monoclinic ZrO2 (P21/c), C on O's site next to Ge on Zr's site, in its lowest form at each charge by DFT-r2SCAN (remark: not checked against measurements) -> lowest eigenvalue of the elastic dipole tensor in charge state +2, with the Fermi level at the VBM (positive for lattice expansion) -5.2 eV, intermediate principal value of the force dipole tensor (elastic dipole, positive for dilation of the crystal) in the +2 charge state, EF at the valence band top 13.6 eV, maximum principal elastic dipole, charge +2, EF − E_VBM = 0 (positive for expansion) 16.4 eV